First-principles data

Crystal	Symmetry	Case	Functional	Result
Ca$_2$PtAu	No. 38	-	DFT-r2SCAN	volume 23.9 Å³/atom
Sc$_5$InAlN$_7$	No. 160	-	DFT-PBEsol	formation energy -1.59 eV/atom
B3NP2	Imm2	-3% uniaxial strain along [010]	DFT-r2SCAN	volume 9.4 Å³/atom
ZrIr$_2$Ga	No. 139	-	DFT-PBEsol	Debye temperature (elastic) 315.4 K